loss of one F atom from adsorbed SiFI3 to the surface, forming SiI3* and F*, on Si-terminated WSi2(112) in the tetragonal phase by r²SCAN+rVV10//rev-vdW-DF2 (remark: not checked against measurements) → reaction energy (each species adsorbed separately) -1.61 eV